Calculations on tetragonal Mo5Si3 (I4/mcm) ((001) top surface, current along [100], single crystal with fully diffuse surfaces) with r2SCAN + a Boltzmann size-effect model (remark: not checked against measurements; its bulk resistivity comes from a calculation that missed its lab check) yield a resistivity of a 5 nm wide square wire at 295 K of 73.2 uOhm cm, a resistivity of a 10 nm wide square wire at 295 K of 55.5 uOhm cm and a resistivity of a 20 nm wide square wire at 295 K of 47.1 uOhm cm.